Computed values

La₉In₃O₂ [P3̄m1, trigonal], point defect Sn_In (site 2 of 2), 1 in 6
functional: HSE06
substitution energy: -0.51 eV

Cd4HgSSe4 [Imm2], (100) surface, 8.6 Å film
functional: r²SCAN
electron affinity: 4.42 eV

BiSb5Se4S2Te3 [P1]
functional: PET-OMat-S+D3(BJ) (machine-learned potential)
volume: 28.0 Å³/atom

(100)-oriented ZnTiO₃ surface [P1̄, triclinic], 9.9 Å film
functional: HSE06
calculated smallest direct gap: 5.055 eV
experimental value: bulk ZnTiO3 (R-3): band gap 3.1 eV

RuAl3 [P42/mnm]
functional: HSEsol
calculated smallest direct gap: 1.238 eV

MgZr₃Ti₂ [P4/mmm, tetragonal]
functional: EAM (force field)
shear modulus (Hill average): 33.59 GPa
Young's modulus (Hill average): 90.87 GPa
elastic constant C11: 165.9 GPa
elastic constant C12: 56.44 GPa
elastic constant C13: 90.54 GPa
elastic constant C33: 119.6 GPa

TaPt [P4/nmm]
functional: HSE06
density of states within about 0.4 eV of the Fermi level: 0.350 states/eV per atom

BaCo₃NiO₈ [R3̄m, rhombohedral]
functional: GGA-PBEsol
remark: doubtful: the k-points may have missed a band edge, or a crossing of bands
calculated gap between filled and empty levels: 0.041 eV

(010)-oriented V₂IrTe₆ surface [C2/m, monoclinic], 5.9 Å film
functional: HSE06
remark: doubtful: a missing or small moment may come from starting with too little spin, or none
largest spin moment on one atom: 0.009 μB

CsH₂N, thin (110)-oriented layer, about 10 Å thick (on the ordered crystal's own axes), with Li for the outermost H
functional: GGA-PBEsol
electron affinity: 1.37 eV

Ba₃Nb₄O₁₂ [Im3̄m, cubic], point defect Hᵢ[0], 38-atom cell
functional: SOGGA
remark: doubtful: the k-mesh, or the interpolation on it, may be too coarse
density of states within about 0.4 eV of the Fermi level: 0.201 states/eV per atom

Ba3Sr5Bi8O20 [Pm]
functional: MACE-MPA-0 (machine-learned potential)
formation energy: -2.11 eV/atom

(100)-oriented Co₂B surface [I4/mcm, tetragonal], 9.8 Å film
functional: r²SCAN
remark: doubtful
work function: 4.04 eV

(110)-oriented Ba₂Ca₃Ag₂ surface [C2/m, monoclinic], 8.4 Å film
functional: HSE06
remark: doubtful: it includes the strain energy of another functional's geometry
surface energy: 0.46 J/m2

Fr₂AgInCl₆ [Fm3̄m, cubic], point defect Br_Cl, 1 in 24
functional: r²SCAN
calculated widest gap near the Fermi level: 1.493 eV
calculated gap between filled and empty levels: 1.493 eV

Pb2CdTe3 [P-3m1], (11-20) surface, 11.1 Å film
functional: HSE06
mean distance to the nearest neighbour: 2.955 Å
distance between the film's outermost nuclei: 9.355 Å
shortest distance between two atoms: 2.764 Å